Task: estimate the r²SCAN result for CdAlSbTe (R3m).
Answer: density ρ 4.88 g/cm3, energy relative to the most stable decomposition products 201 meV atom⁻¹, cohesive energy E$_{c}$ 2.59 eV/atom and N(E$_{F}$) 0.14 per eV per atom

Q: What does r²SCAN give for Fe$_{7}$Al$_{3}$ (C2/m)?
A: The density ρ is 6.36 g/cm3, the energy relative to the most stable decomposition products is 36 meV atom⁻¹, the cohesive energy E$_{c}$ is 4.52 eV/atom and the N(E$_{F}$) is 0.41 per eV per atom.

Q: What does r2SCAN+U give for CuH3O7STb (Pnma)?
A: The density ρ is 4.46 g/cm3 and the energy relative to the most stable decomposition products is -2 meV atom⁻¹.

Task: estimate the r²SCAN result for Sr$_{3}$CoNbO$_{7}$ (Aea2).
Answer: density ρ 5.41 g/cm3, energy relative to the most stable decomposition products 47 meV atom⁻¹ and cohesive energy E$_{c}$ 5.81 eV/atom

Task: estimate the r2SCAN+rVV10 result for bcc SeF$_{6}$ (Im$\bar{3}$m).
Answer: density ρ 3.04 g/cm3, energy relative to the most stable decomposition products 20 meV atom⁻¹ and cohesive energy E$_{c}$ 2.93 eV/atom

Q: What does r²SCAN give for Ba2Zn(PO4)2 (C2/m)?
A: The density ρ is 4.18 g/cm3, the energy relative to the most stable decomposition products is 37 meV atom⁻¹ and the cohesive energy E$_{c}$ is 5.49 eV/atom.

Task: estimate the GGA-PBEsol result for Nb$_{4}$AlC$_{2}$ (P6$_{3}$/mmc).
Answer: density ρ 7.11 g/cm3, energy relative to the most stable decomposition products -16 meV atom⁻¹ and N(E$_{F}$) 0.30 per eV per atom

Q: What does r²SCAN give for ordered MgSnAs$_{0.5}$P$_{1.5}$ (C2)?
A: The density ρ is 3.67 g/cm3, the energy relative to the most stable decomposition products is 2 meV atom⁻¹ and the cohesive energy E$_{c}$ is 3.28 eV/atom.

Q: What does r²SCAN give for Na$_{3}$BiZn$_{2}$O$_{6}$ (C2/m)?
A: The density ρ is 6.04 g/cm3, the energy relative to the most stable decomposition products is 0 meV atom⁻¹ and the cohesive energy E$_{c}$ is 3.67 eV/atom.

Task: estimate the r²SCAN result for FeRh2Cd (P4/mmm).
Answer: density ρ 10.48 g/cm3, energy relative to the most stable decomposition products 0 meV atom⁻¹, cohesive energy E$_{c}$ 4.39 eV/atom and N(E$_{F}$) 0.28 per eV per atom

Q: What does LAK give for CsZn4P3 (P4/mmm, no. 123)?
A: The density ρ is 4.54 g/cm3 and the energy relative to the most stable decomposition products is -35 meV atom⁻¹.

Task: estimate the r²SCAN result for Ti3GaC (Pm-3m).
Answer: density ρ 5.25 g/cm3, energy relative to the most stable decomposition products 54 meV atom⁻¹, cohesive energy E$_{c}$ 5.61 eV/atom and N(E$_{F}$) 0.56 per eV per atom

Task: estimate the r²SCAN result for LaHg$_{3}$ (P6$_{3}$/mmc).
Answer: density ρ 11.85 g/cm3, energy relative to the most stable decomposition products -23 meV atom⁻¹, cohesive energy E$_{c}$ 1.84 eV/atom and N(E$_{F}$) 0.65 per eV per atom
Experiment gives it a density of 12.3 g/cm³ (Ni3Sn type, hexagonal, X-ray density, calculated from measured cell).

Task: estimate the r²SCAN result for ScMn2Ga5 (P4/mmm).
Answer: density ρ 6.66 g/cm3, energy relative to the most stable decomposition products 33 meV atom⁻¹, cohesive energy E$_{c}$ 3.43 eV/atom and N(E$_{F}$) 0.46 per eV per atom

Task: estimate the r2SCAN+rVV10 result for LiMgAuSn (F$\bar{4}$3m).
Answer: density ρ 8.02 g/cm3, energy relative to the most stable decomposition products 66 meV atom⁻¹, cohesive energy E$_{c}$ 3.10 eV/atom and N(E$_{F}$) 0.13 per eV per atom

Task: estimate the r²SCAN result for Ti$_{4}$C$_{3}$Bi (R$\bar{3}$m).
Answer: density ρ 6.91 g/cm3, energy relative to the most stable decomposition products 67 meV atom⁻¹, cohesive energy E$_{c}$ 6.26 eV/atom and N(E$_{F}$) 0.47 per eV per atom

Task: estimate the r2SCAN+rVV10 result for Rb$_{3}$ScF$_{6}$ (Fm$\bar{3}$m).
Answer: density ρ 3.55 g/cm3, energy relative to the most stable decomposition products 32 meV atom⁻¹ and cohesive energy E$_{c}$ 4.74 eV/atom

Q: What does r2SCAN+U give for CsCuO$_{2}$ (Cmcm)?
A: The density ρ is 4.33 g/cm3 and the energy relative to the most stable decomposition products is -30 meV atom⁻¹.

Q: What does rev-vdW-DF2 give for TmTe5 (Cmcm)?
A: The density ρ is 6.43 g/cm3, the energy relative to the most stable decomposition products is 89 meV atom⁻¹ and the N(E$_{F}$) is 0.31 per eV per atom.

Task: estimate the r²SCAN result for Li$_{2}$SnN$_{2}$ (P$\bar{3}$m1).
Answer: density ρ 5.34 g/cm3, energy relative to the most stable decomposition products -65 meV atom⁻¹ and cohesive energy E$_{c}$ 3.57 eV/atom

Q: What does r2SCAN+U give for Cu$_{11}$O$_{2}$(AsO$_{4}$)$_{6}$ (P$\bar{1}$)?
A: The density ρ is 5.31 g/cm3 and the energy relative to the most stable decomposition products is 24 meV atom⁻¹.

Q: What does r²SCAN give for TiTaSi (Fddd)?
A: The density ρ is 9.02 g/cm3, the energy relative to the most stable decomposition products is -2 meV atom⁻¹, the cohesive energy E$_{c}$ is 6.45 eV/atom and the N(E$_{F}$) is 0.66 per eV per atom.

Task: estimate the r²SCAN result for zinc-blende ZnS.
Answer: density ρ 4.14 g/cm3, energy relative to the most stable decomposition products -599 meV atom⁻¹ and cohesive energy E$_{c}$ 3.19 eV/atom
Experimentally, ZnS (F-43m) has a density of 4.088 g/cm³ (cubic, single crystal, 298 K) and a cohesive energy of 609 kJ/mol (zinc blende).

Task: estimate the GGA-PBEsol result for Sc$_{4}$AsS$_{3}$ (I4/mmm).
Answer: density ρ 4.10 g/cm3, energy relative to the most stable decomposition products 13 meV atom⁻¹ and N(E$_{F}$) 0.44 per eV per atom

Q: What does r²SCAN give for HfTiN2 (P4/mmm)?
A: The density ρ is 9.90 g/cm3, the energy relative to the most stable decomposition products is 46 meV atom⁻¹, the cohesive energy E$_{c}$ is 7.04 eV/atom and the N(E$_{F}$) is 0.40 per eV per atom.

Q: What does r²SCAN give for TlNbO$_{4}$ (P2/c)?
A: The density ρ is 7.80 g/cm3, the energy relative to the most stable decomposition products is -28 meV atom⁻¹ and the cohesive energy E$_{c}$ is 5.35 eV/atom.

Q: What does r²SCAN give for ScTiO (P4/nmm)?
A: The density ρ is 4.51 g/cm3, the energy relative to the most stable decomposition products is 29 meV atom⁻¹, the cohesive energy E$_{c}$ is 5.97 eV/atom and the N(E$_{F}$) is 0.61 per eV per atom.

Q: What does HSE06+D3 give for ScGeSe3 (Cmc21)?
A: The density ρ is 5.20 g/cm3 and the energy relative to the most stable decomposition products is 101 meV atom⁻¹.

Q: What does r²SCAN give for SrGeN (P4/nmm)?
A: The density ρ is 5.19 g/cm3, the energy relative to the most stable decomposition products is 56 meV atom⁻¹, the cohesive energy E$_{c}$ is 4.17 eV/atom and the N(E$_{F}$) is 0.20 per eV per atom.

Q: What does r²SCAN give for Mn3Al2B2 (Cmmm)?
A: The density ρ is 5.22 g/cm3, the energy relative to the most stable decomposition products is 33 meV atom⁻¹, the cohesive energy E$_{c}$ is 4.53 eV/atom and the N(E$_{F}$) is 0.38 per eV per atom.

Q: What does r²SCAN give for Hf$_{2}$TiO$_{6}$ (P4$_{2}$/mnm)?
A: The density ρ is 7.82 g/cm3, the energy relative to the most stable decomposition products is 50 meV atom⁻¹ and the cohesive energy E$_{c}$ is 7.42 eV/atom.

Q: What does r²SCAN give for Ti$_{2}$FeRu$_{3}$Rh$_{2}$B$_{2}$ (P2/m)?
A: The density ρ is 9.11 g/cm3, the energy relative to the most stable decomposition products is 16 meV atom⁻¹, the cohesive energy E$_{c}$ is 6.22 eV/atom and the N(E$_{F}$) is 0.35 per eV per atom.